TiC in Fm-3m, No. 225, vacancy-mediated iridium diffusion, substitutional on the C site, paired with V_C
functional: r2SCAN
remark: this method missed its lab check
activation energy of diffusion at a fixed vacancy concentration: 2.04 eV

Ge4SeS3 in P-1, No. 2, substitutional magnesium on the germanium site, ordered alloy, Wyckoff site 2i with 3 S neighbors at an average distance of 2.44 Å, chemical potentials of the pure elements
functional: HSE06
remark: not checked against measurements
defect formation enthalpy with the Fermi energy at midgap: -1.91 eV
q minimizing the formation energy E_f(q) at EF = Eg/2 above the VBM: 0.00 e
defect formation energy at the valence band maximum (q = 0): -1.91 eV

Pt in Fm-3m, Ir on Pt's site at the 1/2⟨110⟩ 60° dislocation, Burgers vector 1/2⟨110⟩, line along ⟨110⟩, glide plane (111), one defect per 8.3 Å of line
functional: PBEsol
remark: the same calculation in r2SCAN missed its lab check in other metals; only the best place tried, as it's hardly bound or is repelled
binding energy to the dislocation (positive = attractive): 0.00 eV

amorphous oxide with a metal composition of In:Ga:Zn = 5:1:3, Zn atom (neighbours O at 2.03, 2.06, 2.08 and 2.13 Å; H at 1.68 Å; nearest metal In at 2.88 Å; 1.68 Å from the defect) at interstitial H (charge -1; as H on metal; nearest metals Zn at 1.7 Å, In at 1.9 Å, In at 2.7 Å, In at 3.3 Å and Ga at 3.3 Å)
functional: r²SCAN ΔSCF
remark: not checked against measurements; a learned potential made the glass; usually not the lowest form at this charge; without the cell's charged background, about 0.2 eV higher per unit of positive charge
ΔEB(Zn 2p) with respect to the pristine-film Zn average: -0.04 eV

second intermediate in the aqueous cleavage of the Si-N bond of Si(NHSiH3)(NH2)2-NH2 (a cluster model of silicon nitride) by HO2⁻ (keeping its O-O bond), 3 further explicit waters, etchant at 1 mol/L, associative path; at this point: adduct
functional: B3LYP-D4/C-PCM
d(Si–N) for the bond to the leaving group: 2.095 Å
Si–O distance to the incoming group: 1.748 Å
∠(new bond, bond to LG): 175 °

amorphous oxide with a metal composition of In:Ga:Zn = 2:1:1, O atom (bonded to 4 In; 3.11 Å from the defect) at an O vacancy (charge 0; the missing O was bonded to 3 In and 1 Zn; nearest metals Zn at 1.5 Å, In at 2.1 Å, In at 2.1 Å, In at 2.6 Å and In at 3.5 Å)
functional: r2SCAN
remark: not checked against measurements; a learned potential made the glass; it may ionize in a larger cell; with the core hole its sign may differ
O 1s XPS binding energy shift (initial-state approximation) referenced to the mean of all O sites in the defect-free film: 0.61 eV
O 1s BE shift (initial state only, same atom, defective minus pristine): -0.14 eV

bare Ir(111), ordered monolayer of the sulfonic acid C8H18O3S (R-SO3H → RSO3* + ½ H2, R = octyl)
functional: r²SCAN+rVV10 on rev-vdW-DF2 geometries
remark: not checked against measurements; a thicker slab probably binds a little more strongly; a small difference, which magnifies errors
energy change per molecule added on taking the packing density from 3.93 to 4.49 per nm² (negative if energy is released): -1.9 eV
energy change per molecule added on taking the packing density from 4.49 to 5.24 per nm² (negative if energy is released): -1.3 eV

excess nitrogen atom in a-Ta50C25N25, one cell, deepest site, nearby atoms: Ta (2.10, 2.14, 2.15, 2.19, 2.25 Å)
functional: r2SCAN
remark: a learned potential made the glass
lowest of the three normal-mode frequencies of nitrogen in a rigid host: 467 1/cm
vibrational wavenumber of N in the frozen host (intermediate of three modes): 588 1/cm
N vibrational frequency (frozen host, highest of three modes): 645 1/cm

N interstitial in an amorphous Ta2O5 stack sandwiched between TiN(001) electrodes, with 5.2 more O atoms per nm², 0.8 Å from the outermost atomic plane of the electrode at interface 1, 8.6×10¹³ cm⁻²
functional: r2SCAN
remark: one site in one model; another form of the defect shifts it differently; only its sign was checked against measurements
change in the barrier to electrons at the gate electrode (positive when the effective work function goes up): 0.01 eV

Rh in Fm-3m, No. 225, free-standing 3.08 nm thick (111) film, 14-atomic-layer slab, ordered O adsorption on the top side at a coverage of 8 × 10¹⁴ atoms/cm²
functional: RPBE on rescaled r²SCAN geometries
density of states at the Fermi energy per conductor atom: 1.44 states/(eV atom)

bare RuAl(110), C atom (bonded to 3 C and Ru; C-C 1.43 to 1.52 Å, C-Ru 2.23 Å) of intact adsorbed (2,4-dimethylpentadienyl)(ethylcyclopentadienyl)ruthenium, coverage 1.00 per nm²
functional: r²SCAN+rVV10
remark: partly dissociated, with a bond stretched by over 18%
height above the topmost non-hydrogen atom of the adsorbate-free surface: 2.9 Å

tungstenite (WS2) in P6_3/mmc, No. 194, hydrogen in an interstitial position, net spin moment: 0 μB for charge +1, 1 μB for charge 0, metastable defect configuration for charge +1
functional: HISS + one-dimensional multiphonon theory with HSE06 coupling
remark: one vibration describes it poorly; such values missed their lab check badly, and real capture can be far faster
direct multiphonon-emission cross section for valence-band hole capture at 300 K, q = 0: 1.6e-15 cm²

a-Ga2O3, Ga atom (bonded to 4 O at 1.81 to 1.87 Å), defect-free, melt-quenched sample 8
functional: LAK on r²SCAN geometries
remark: such values missed their lab check; a learned potential made the glass
⁷¹Ga quadrupolar coupling constant C_Q: 15.9 MHz

the reaction Co(acac)2* → Co(CH3C(O)CHC(CH2)O)(acac)* + H* on Si-terminated CoSi2(111) precovered with 4.0 CH3 per nm², 1.49 nm² cell, acac: acetylacetonate
functional: rev-vdW-DF2
remark: this method missed its lab check on clean surfaces' barriers; the surface itself rearranges; it binds differently on the clean surface
coverage-induced shift of the transition-state energy from its clean-surface value, both relative to the gas phase: 0.43 eV

α-Ge, magnesium on a lattice site, at the measured lattice, charge -2, Td symmetry, atom: the defect's Mg, with 4 Ge as neighbours
functional: r2SCAN
remark: the cell may be too small
Einstein frequency along the stiffest axis (all other atoms fixed): 322 1/cm
single-atom vibrational frequency along the axis of intermediate stiffness with all other atoms frozen: 322 1/cm
Einstein wavenumber along the softest principal axis (all other atoms fixed): 321 1/cm

Ga7AlAs8 in F-43m, No. 216, phosphorus in an interstitial position, ordered alloy
functional: r2SCAN
remark: the spin is unsure; a lower state may be missing
no. of unpaired electrons for defect charge +1: 0.0
no. of unpaired electrons for defect charge 0: 1
no. of unpaired electrons for defect charge -1: 0.0
on-site magnetic moment of P in the 0 charge state, integrated over the PAW sphere: 0.13 Bohr magnetons

gaseous Co(NH2)(iPr-amd), name: amido(N,N'-diisopropylacetamidinato)cobalt
functional: binary-encounter-Bethe (BEB) theory on G0W0 levels//ωB97X-D3(BJ)
remark: not checked against measurements
maximum of the total ionization cross section σ_ion(E) for electron collisions: 33.6 Å²
electron energy E_max at peak ionization cross section: 80 eV

Si3N4(0001) (β phase, clean surface), band of the C-H stretch of CH3 bonded to N (the lower in wavenumber of 2 such; one mode per cell) at the reacting site after the step SiMe3(NMe2) → SiMe3* + NMe2*, 1.5 nm² surface cell
functional: PBEsol
remark: the product may have lower forms
mean internuclear distance r of the bonds taking part in the stretch: 1.112 Å

lone hafnium atom on a free-standing one-layer 1T-TiS2 membrane with one missing S atom in the top face
functional: HSE06+rVV10 on r²SCAN+rVV10 geometries
remark: the same calculation in r2SCAN+rVV10 missed its lab check; the atom pulls one of the sheet's from its place
adsorption energy at the most stable site, relative to the isolated atom (positive = bound): 6.41 eV
transition-state energy relative to the isolated atom, for passage through the sheet: -5.33 eV
most favorable site energy, adatom on the perfect sheet as reference: -0.24 eV
ETS for penetration vs. adatom on the pristine sheet: 0.84 eV

monoclinic HfO2, niobium-indium pair (Nb_Hf–In_Hf), net spin moment: 1 μB for charge -1, 2 μB for charge -2, metastable defect configuration for charge -1
functional: r2SCAN
remark: the pair isn't bound at some charges
total mass-weighted distortion ΔQ (-1/-2): 1.39 amu^½ Å
max. atomic displacement, -1/-2: 0.10 Å

diamond cubic Si in Fd-3m, No. 227, antimony-bismuth pair (Sb_Si–Bi_Si), total spin moment of 1 μB in the +1 charge state and 0 μB in the 0 charge state
functional: HISS
remark: it has rearranged away from the named sites; the pair isn't bound at some charges; one vibration describes it poorly; from an extrapolated curve; such barriers missed their lab check, and real ones can be far lower
classical electron-capture energy barrier from the crossing of the configuration-coordinate curves, initial charge +1: 0.00 eV
Marcus-theory energy barrier to electron capture, initial charge +1: 0.01 eV
non-radiative hole-capture barrier by Marcus theory, starting from charge state 0: 0.37 eV

Si2CN4 in Aea2, No. 41, substitutional iron on the carbon site
functional: r2SCAN
Bader charge on Fe for defect charge state q = -3: 1.12 e

amorphous oxide with a metal composition of In:Ga:Zn = 3:2:1, O atom (bonded to 3 In and 1 Ga; 2.98 Å from the defect) at an O vacancy (charge +2; the missing O was bonded to 3 In and 1 Ga; nearest metals In at 2.3 Å, In at 2.4 Å, Ga at 2.4 Å, In at 2.5 Å and Ga at 3.7 Å)
functional: r2SCAN
remark: not checked against measurements; a learned potential made the glass; without the cell's charged background, about 0.2 eV higher per unit of positive charge; with the core hole its sign may differ
O 1s XPS binding energy shift (initial-state approximation) referenced to the mean of all O sites in the defect-free film: 0.72 eV
O 1s BE shift (initial state only, same atom, defective minus pristine): 0.55 eV

alpha-quartz SiO2, oxygen-zirconium pair (O_i–Zr_Si), total spin moment of 0 μB in the 0 charge state and 1 μB in the -1 charge state
functional: HSE06 + one-dimensional multiphonon theory
remark: a lower electronic state was found; other routes probably dominate; such values missed their lab check badly, and real capture can be far faster
direct multiphonon-emission cross section for valence-band hole capture at 300 K, q = -1: 1.1e-15 cm²
direct multiphonon-emission cross section for valence-band hole capture at 150 K, q = -1: 1.4e-15 cm²
direct multiphonon-emission cross section for valence-band hole capture at 450 K, q = -1: 1.4e-15 cm²
direct multiphonon hole capture coefficient at 300 K for the defect in charge state -1: 6.4e-09 cm³/s
activation energy of the hole capture cross section near 300 K for charge state -1: 0.01 eV

hexagonal InN (P63mc) in which Sn substitutes for 1.39% of the In (dopant concentration 4.5×10²⁰ cm⁻³), neutral dopants arranged periodically, fixed undoped r2SCAN cell, without spin-orbit interaction
functional: LAK on r²SCAN geometries
remark: not checked against measurements
εF − εc for rigid undoped-host bands at matched electron concentration: 1.178 eV
g(EF) of the undoped host in the rigid-band model at equal electron concentration: 1e+21 per eV per cm³

pristine Co(0001) surface, reaction OMe* → H2C=O* + H* (ligand's decomposition on a metal; following MeOH → OMe* + H), 0.84 nm² supercell
functional: rev-vdW-DF2//r²SCAN+rVV10
energy barrier: 0.93 eV
barrier for the reverse reaction: 0.38 eV

intact Si-O bond near the HfSiO4/Si interface on the (001) face, 0.1 Å into the Si from interface 1, the upper (001) face of Si against HfSiO4, total charge 0, reaction: among the atoms of Si-O + H2O, a step that breaks O-H and forms Si-O and O-H
functional: HISS
remark: one path at one site in one model; not checked against measurements
initial-state energy on the reaction path, measured from the bare neutral site and isolated H2O: -0.12 eV
EFS − E(site⁰) − E(H2O, gas): 1.15 eV

La3Rh4Ge4 in Immm, r2SCAN structure, axes a < b < c
functional: HSE06
ρ₀λ product along a (constant mean free path approximation): 17.4 ×10⁻¹⁶ Ω m²
(ρ₀λ)_b, constant mean free path: 21.4 ×10⁻¹⁶ Ω m²
ρ₀λ product along c (constant mean free path approximation): 48.5 ×10⁻¹⁶ Ω m²
resistivity × mean free path (constant MFP, based on direction-averaged conductivity): 24.0 ×10⁻¹⁶ Ω m²

Zr at the coincidence interface of Ru(0001) with Ti-terminated TiN(111), one solute atom per 1.01 nm², matched at 16:13 surface cells, rotated by 13.9°, TiN strained by 0.3% and 0.3%
functional: r2SCAN
remark: this method missed its lab check; an idealized interface, with no sites tried inside the TiN; the conductor would break within itself first
change in Griffith work of interfacial separation per solute atom (Rice-Wang, negative if embrittling), solute on the TiN fracture surface: 1.22 eV
change in work of separation per unit area, solute on the TiN fracture surface: 0.19 J/m²

bilayer of a-Al2O3 on top of a-SiO2, O atom (bonded to 2 Si at 1.61 to 1.62 Å with an angle of 133°; 5.0 Å from the defect's centre; 1.9 Å into the amorphous SiO2 from the interface) at an O vacancy (charge 0; 3.1 Å into the amorphous SiO2 from the interface) in a stack
functional: r²SCAN ΔSCF on HSE06 geometries
remark: atoms' shifts narrowly missed their lab check; one small model of the interface
EB(O 1s, with defect) − EB(O 1s, same atom without defect): -0.09 eV

pristine InP(110), reacted ClF3 (split into Cl (on In and P), 2 × F (on In) and F (on P)), coverage = 0.68/nm2
functional: r²SCAN on r²SCAN+rVV10 geometries
remark: other products may be lower
change in vacuum level on adsorption (after minus before): 0.03 eV

MgO in Fm-3m, Ti on Mg's site next to a vacancy of Mg, charge +1, spin 1/2, about Cs symmetry, nucleus: O with 5 Mg at 2.01 to 2.05 Å, 3.05 Å from the atom with the most spin
functional: HSE06
remark: HSE06, which gave the structure, may spread the hole too far
smallest-magnitude principal value of the ¹⁷O hyperfine tensor: 2.81 MHz
¹⁷O principal hyperfine coupling constant (middle by magnitude): 2.81 MHz
¹⁷O A-tensor eigenvalue of largest magnitude: -17.0 MHz
core-polarization contribution to the ¹⁷O isotropic hyperfine coupling constant: 5.40 MHz